Calculated properties

At the rev-vdW-DF2 level, the band of the S-H stretch of hydrogen-bonded SH2 bonded to Zn (the lower in wavenumber of 2 such; one mode per cell) at the reacting site before the step S-H* + HfCl4 → S-HfCl3* + HCl on sphalerite-type ZnS(110) with a 2:1 mix of molecular and dissociated (SH + H) H2S, totaling one molecule per surface Zn (1.2 nm² cell) shows a ν̃_harm of 2019 cm^-1. At the PBEsol level, the band of the bend of OH bonded to Ru and Si (one mode per cell) at the reacting site before the step O-Ru(C5H5)* + H2O → O-Ru(OH)* + CpH (earlier: RuCp2 binds at O-H and loses Cp as CpH) on α-cristobalite SiO2(101) with a single-silanol density of 4.9 nm⁻² (1.6 nm² cell) (remark: such values missed their lab check in r2SCAN+rVV10) shows a ν̃_harm of 939 cm^-1. At the rev-vdW-DF2 level, the band of the Hf-O stretch of OH bonded to two Hf (one mode per cell) at the reacting site after the step O-MoF5* + H2O → O-MoF4(OH)* + HF (earlier: MoF6 binds at O-H and loses F as HF) on hydroxylated monoclinic HfO2(-111), with 2.3 terminal OH and 2.3 bridging OH per nm² (1.3 nm² cell) (remark: such values missed their lab check in r2SCAN+rVV10; other bonds also changed, which the equation doesn't show; the product may have lower forms; less sure, as it couples to atoms that were held) shows a ν̃_harm of 488 cm^-1. At the PBEsol level, the band of the umbrella of GeH3 bonded to Ge (one mode per cell) at the reacting site after the step Ge2H6(g) → Ge2H5* + H* (at the two atoms of one dimer (bare Si and bare Si)) on (001) face of silicon (2×1 structure, rest of the surface covered with H) (2.4 nm² cell) (remark: the product may have lower forms) shows a ν̃_harm of 746 cm^-1. According to RPBE at r²SCAN's lattice, P on Ge's site next to interstitial O in zinc-blende SiGe (F-43m) (an ordered alloy, charge -1, C2v symmetry, local vibrational mode: the 2nd highest of 8) has an ω_harm (64-site cell, 1 k-point) of 547 cm^-1. According to PBEsol, the band of the C-H stretch of CH3 bonded to N (the 6th highest in wavenumber of 6 such; one mode per cell) at the reacting site after the step Hf(NMe2)4 → Hf(NMe2)3* + NMe2* on clean AlN(10-10) slab (0.9 nm² cell) (remark: the product may have lower forms) has a ν̃_harm of 2457 cm^-1. According to HSE06 at r²SCAN's lattice, F at an interstitial site adjacent to Si-site Be (F_i–Be_Si) in 4H-carborundum (P63mc) (4H polytype, charge -1, C1 symmetry, local vibrational mode: the highest of 5, mainly a stretch of C-F) (remark: may lie within the host's longitudinal optical band) has a ν_harm of 1042 cm^-1. At the HSE06 level, O at an interstitial site adjacent to a S substitutional (O_i–S_Ge) in diamond-cubic germanium (Fd-3m) (at the measured lattice, charge +1, Cs symmetry, local vibrational mode: the 2nd highest of 3) (remark: the cell may be too small) shows an ω_harm (64-site cell, 1 k-point) of 441 cm^-1. According to r2SCAN, H at an interstitial site adjacent to H at an interstitial site (H_i–H_i) in cubic yttrium sesquioxide (Ia-3) (charge 0, C1 symmetry, local vibrational mode: the 3rd highest of 6) (remark: the structure may be metastable in r2SCAN) has a ν_harm of 1140 cm^-1 and a wavenumber ν̃ in the harmonic approximation for ²H on both H sites of the defect of 818 cm^-1. According to r2SCAN, Ga-site Mn adjacent to Ga-site B (Mn_Ga–B_Ga) in wurtzite gallium mononitride (charge +2, Cs symmetry, local vibrational mode: the 2nd highest of 8 found about its light atoms) has a ν_harm of 915 cm^-1 and an ω_harm (defect B: ¹¹B → ¹⁰B) of 945 cm^-1. According to PBEsol, the band of the Mo-N stretch of NH2 bonded to Mo and N (mixed with the skeletal bend at NH bonded to two Mo and N; antisymmetric Mo-N stretch of NH bonded to two Mo and N; one mode per cell) at the reacting site after the step N2H4 → NHNH2* + H* (N2H4 dissociates at a bond to H) on clean (110) surface of molybdenum (1.1 nm² cell) (remark: such values missed their lab check in r2SCAN+rVV10; the product may have lower forms) has a ν̃_harm of 407 cm^-1. At the PBEsol level, the band of the antisymmetric deformation of CH3 bonded to C (4 modes per cell) at the reacting site after the step ZnEt2 → ZnEt* + Et* on bare Ir(111) (1.0 nm² cell) (remark: such values missed their lab check in r2SCAN+rVV10; the product may have lower forms) shows a harmonic band position averaged over modes with intensities as weights of 1390 cm^-1. At the rev-vdW-DF2 level, the band of the umbrella of CH3 bonded to Ga (mixed with the umbrella of CH3 bonded to two Zn; one mode per cell) at the reacting site after the step AlMe2* → AlMe* + Me* (earlier: AlMe3 monomer dissociates at its bond to Me) on pristine amorphous InGaZnO4 (1.2 nm² cell) (remark: such values missed their lab check in r2SCAN+rVV10; one small patch, and a learned potential made the glass; the product may have lower forms) shows a ν̃_harm of 1191 cm^-1. At the HSE06 at r²SCAN's lattice level, As-site N adjacent to a Ga antisite on the As site (N_As–Ga_As) in zinc-blende gallium monoarsenide (charge 0, Cs symmetry, local vibrational mode: the 3rd highest of 3) (remark: the ground state's spin is unsure; another spin is lower in r2SCAN) shows an ω_harm (64-site cell, 1 k-point) of 466 cm^-1. At the r2SCAN level, Be on Ga's site next to Si on In's site in CuAu-I ordered InGaAs2 (P-4m2) (In and Ga in alternate (001) planes (the real alloy is mostly random), charge 0, C1 symmetry, local vibrational mode: the 4th highest of 6) shows a ν_harm of 355 cm^-1 and an ω_harm (defect ²⁸Si → ³⁰Si) of 346 cm^-1. According to r2SCAN, Al on La's site next to Al on La's site in hexagonal La2O3 (P-3m1) (charge 0, Ci but nearly C2h symmetry, local vibrational mode: the 6th highest of 7, mostly of atoms other than the defect's Al and Al) (remark: its lab check passed, but had no case like this) has a ν_harm of 645 cm^-1. At the PBEsol level, the band of the bend of NH bonded to two Si (mixed with the torsion of OH bonded to Si; the lower in wavenumber of 2 such; one mode per cell) at the reacting site before the step O-H* + Hf(NMe2)4 → O-Hf(NMe2)3* + HNMe2 on β-Si3N4(0001) functionalized with OH at 6.0/nm² and NH at 6.0/nm² (1.5 nm² cell) (remark: such values missed their lab check in r2SCAN+rVV10) shows a ν̃_harm of 854 cm^-1. According to r²SCAN+rVV10, the band of the O-H stretch of hydrogen-bonded OH bonded to two Zr (one mode per cell) at the reacting site before the step O-HfCl3* + H2O → O-HfCl2(OH)* + HCl (earlier: HfCl4 binds at O-H and loses Cl as HCl) on hydroxylated (-111)-oriented monoclinic ZrO2 surface with 4.5 × 10¹⁴ bridging OH/cm² (1.3 nm² cell) (remark: such values missed their lab check in r2SCAN+rVV10) has a ν̃_harm of 3635 cm^-1 and a harmonic frequency with H replaced by D of 2646 cm^-1. According to r²SCAN+rVV10, the band of the Ru-C stretch of CH3 bonded to Ru (one mode per cell) at the reacting site after the step InMe3 → InMe2* + Me* on (2×2)-O/Ru(0001), 0.25 ML in hcp hollow sites (1.0 nm² cell) (remark: such values missed their lab check in r2SCAN+rVV10; the product may have lower forms) has a ν̃_harm of 461 cm^-1 and a harmonic frequency with H replaced by D of 425 cm^-1. According to r2SCAN, N on O's site next to interstitial H in MgO (Fm-3m) (charge +1, Cs but nearly C3v symmetry, local vibrational mode: the 3rd highest of 3, a bend or wag of H across its bond to N) has a ν_harm of 977 cm^-1 and a wavenumber ν̃ in the harmonic approximation for ²H on the defect's H site of 724 cm^-1. According to RPBE, H at an interstitial site adjacent to S-site N (H_i–N_S) in 2H-tungsten(IV) sulfide (2H polytype, at the measured lattice, charge 0, C3v symmetry, local vibrational mode: the highest of 4, mainly a stretch of N-H) has a ν_harm of 3431 cm^-1.